Formula & Symmetry & Case & lab value & Functional & Remark & Result \\
\hline
CsF$_2$ (001) surface & I4/mmm, no. 139 & 7.1 Å thin film & - & HSE06 & - & work function 7.42 eV \\
monoclinic WO3 & P21/c & - & band gap = 2.76 eV & DD-r2SCANH & - & calculated widest gap near the Fermi level 3.517 eV; calculated gap between filled and empty levels 3.517 eV \\
hcp magnesium & P6$_3$/mmc, no. 194 & - & - & LDA & - & density of states within about 0.4 eV of the Fermi level 0.344 states/eV per atom \\
Hf4Zr2GaBi2 & Amm2 & - & - & LAK & doubtful: it includes the strain energy of another functional's geometry & energy of mixing from Hf6GaBi2 and Zr6GaBi2 in the P-62m structure -35.64 meV/atom \\